Calculated properties

HISS predicts that an Au_{i} center in monoclinic hafnium oxide (M_tot = 0 μ_B at q = +3, M_tot = 1 μ_B at q = +2) (remark: one charge is never the lowest (negative U); such values missed their lab check) has a lattice relaxation energy in charge state +3, starting from the relaxed structure of charge state +2 of 1.42 eV, a HR factor, q = +3, starting at the q = +2 geometry of 26, an effective mode energy in charge state +3, one-dimensional +3/+2 configuration coordinate of 49 meV, a lattice relaxation energy in charge state +2, starting from the relaxed structure of charge state +3 of 1.54 eV, a HR factor, q = +2, starting at the q = +3 geometry of 31 and an effective mode energy in charge state +2, one-dimensional +3/+2 configuration coordinate of 45 meV.

r2SCAN predicts that interstitial Ag in α-quartz SiO2 (space group P3221) (net spin 0 μB at charge +1 and 1 μB at charge 0) (remark: one charge is never the lowest (negative U); from an extrapolated curve; such values missed their lab check) has a lattice relaxation energy in charge state 0, starting from the relaxed structure of charge state +1 of 1.25 eV.

HSE06 predicts that a W_{i} center in GaN (gallium nitride) (N↑ − N↓ equivalent to 2 μB at q = +2 and 1 μB at q = +1, higher-lying local minimum at q = +2) (remark: such values missed their lab check) has a lattice relaxation energy in charge state +2, starting from the relaxed structure of charge state +1 of 1.21 eV, a HR factor, q = +2, starting at the q = +1 geometry of 51, an effective mode energy in charge state +2, one-dimensional +2/+1 configuration coordinate of 22 meV, a lattice relaxation energy in charge state +1, starting from the relaxed structure of charge state +2 of 0.75 eV, a HR factor, q = +1, starting at the q = +2 geometry of 34 and an effective mode energy in charge state +1, one-dimensional +2/+1 configuration coordinate of 19 meV.